DFT results

When HfZr5In4 in P4/mmm, #123 is calculated with DFT-PBEsol, the V/N is 22 Å^3/atom.

We ran DFT-PBEsol on a neutral Br interstitial in LiBrF4 in I-4 (48-atom cell, from the pure elements) and found that its defect formation energy is 1.5 eV.